{"formula": "In2Ga2P3Sb", "sg": "Cm", "xc": "DFT-PBEsol", "lowest zone-centre optic mode frequency (negative when imaginary) [1/cm]": 32.77}